Computed values

We ran HSE06 on Ba3Sn2 (space group P43212) and found that its computed Eg (direct) is 0.94 eV. When orthorhombic Cd4Ge2O7(O3) (space group Imm2, No. 44) is calculated with HSE06, the computed Eg (direct) is 2.53 eV.